DFT results

| Compound | Symmetry | System | Functional | Remark | Result |
|---|---|---|---|---|---|
| GaAgFr₂F₆ | Fm3̄m, #225 | neutral V_F, 30-site supercell | B3PW91 | - | calculated widest gap near the Fermi level 3.058 eV; calculated gap between filled and empty levels 0.000 eV |
| ZnCu₂Sr₂ | C2/m, #12 | - | HISS | - | calculated band gap 0.00 eV |
| Mn₄YBaP₄ | P4/mmm, #123 | neutral V_P (4-fold site), 40-atom simulation cell, with respect to the elemental phases | PBEsol | - | defect formation energy 4.09 eV |
| CuMo₃ | Pm3̄n, #223 | - | r2SCAN | - | density of states within about 0.4 eV of the Fermi level 0.802 states/eV per atom; shear modulus (Hill average) 102.9 GPa; Young's modulus (Hill average) 271.8 GPa; elastic constant C11 468.6 GPa; elastic constant C12 143.4 GPa; elastic constant C44 75.15 GPa |
| PdAsO₄ | I4₁md, #109 | - | TASK | - | density of states within about 0.4 eV of the Fermi level 0.323 states/eV per atom |
| ZnCd₅S₅Te | P3m1, #156 | Ag_Cd (site 3 of 5), substitution level 1/20 | PET-OMat-S+D3(BJ) (machine-learned potential) | - | substitution energy 1.36 eV |
| Ge3Si3N8 | Cc | neutral N vacancy (site 6 of 8), 28-atom cell | LDA | - | net spin moment of the cell 1 μB; largest spin moment on one atom 0.158 μB |
| MnP-type rhodium monoarsenide | - | (100) face, 5.6 Å thin film | PBEsol | - | work function 5.01 eV |
| Pt₂TiS₅Se | P3m1, #156 | Sb_Se, substitution level 1/4 | r2SCAN+D3(BJ) | - | substitution energy 1.89 eV |
| Mo₂WZrS₈ | P3m1, #156 | - | LDA | - | density of states within about 0.4 eV of the Fermi level 0.146 states/eV per atom |
| MgHfZrZn | P4mm | Ta substituting for Hf, 1 in 8 | r2SCAN+SOC | doubtful: it includes the strain energy of another functional's geometry | substitution energy 0.64 eV |
| Co₆WNb | Pmm2, #25 | - | HSE06 | - | density of states within about 0.4 eV of the Fermi level 0.455 states/eV per atom; spin polarisation near the Fermi level -16.09 %; largest spin moment on one atom 1.600 μB |
| Mo₆Ta | R3̄, #148 | (112̄0) face, 17.6 Å thin film | HSE12 | - | calculated band gap 0.00 eV |
| VKCl₆ | F4̄3m, #216 | (110) face, 17.0 Å thin film | PBEsol | - | surface energy 0.04 J/m2 |
| Li2MgSi | F-43m | neutral Li vacancy (next to 4 Li and 4 Mg), 64-atom cell | r2SCAN | - | mean outward shift of the defect site's first shell of neighbours -0.153 Å; largest shift of a host atom 0.318 Å |
| SnInPt₄Ba₂ | P3̄m1, #164 | (101̄0) face, 8.0 Å thin film | r2SCAN | - | surface energy 1.14 J/m2 |
| Ta5Si3 | Fmmm | Mn substituting for Si (10-fold site), 1 in 12 | HSE06 | - | density of states within about 0.4 eV of the Fermi level 0.256 states/eV per atom; spin polarisation near the Fermi level -7.29 %; net spin moment of the cell 4.117 μB; largest spin moment on one atom 3.982 μB |
| CdCaCs₂I₆ | P3̄m1, #164 | - | HSE06 | - | lattice constant a 8.497 Å; lattice constant c 7.421 Å; density 4.222 g/cm³; mean distance to the nearest neighbour 3.264 Å; shortest distance between two atoms 3.015 Å |
| In₂CS | P4̄m2, #115 | - | MS1 | - | volume 21.0 Å³/atom |
| MoMnP₂ | P6₃/mmc, #194 | (112̄0) face, 4.8 Å thin film | HSE12 | - | density of states within about 0.2 eV of the Fermi level 0.178 states/eV per atom; spin polarisation near the Fermi level 20.95 %; largest spin moment on one atom 3.639 μB |
| IrTbSi₃ | I4mm, #107 | - | PBEsol | - | net moment 1.15 μB/atom |
| Ru₅NbTa₂Ti₂ | P4/mmm, #123 | Pd_Ru (13-fold site), substitution level 1/20 | r2SCAN | - | lattice constant a 3.065 Å; lattice constant c 16.32 Å; change in volume per atom 0.153 % |
| Zn₈Pd₆MnTi | I4/mmm, #139 | - | SevenNet-0 (machine-learned potential) | - | volume 14.5 Å³/atom |
| ZrNbGa | P4/nmm | (100) surface, 3.8 Å film | HSE06 | doubtful: it includes the strain energy of another functional's geometry | surface energy 2.16 J/m2 |